Simulation summary

formula & symmetry & case & theory & remark & substitution energy [eV] \\
\hline
rocksalt tin selenide & Fm-3m & Lu substituting for Sn, 1 of 16 replaced & WC & doubtful & -2.59 \\
O$_{5}$SnW & C2 & Bi substituting for Sn, 1 of 4 replaced & WC & doubtful: it includes the strain energy of another functional's geometry & 2.48 \\
Nb$_{2}$Si$_{2}$Ti & P4/mbm & Al substituting for Si, 1 of 12 replaced & optB88-vdW & doubtful: it includes the strain energy of another functional's geometry & 0.72 \\
Al$_{4}$Cu$_{3}$Ru & P4/mmm & Ga substituting for Al, 1 of 16 replaced & r²SCAN+D3(BJ)-ATM & - & 0.60 \\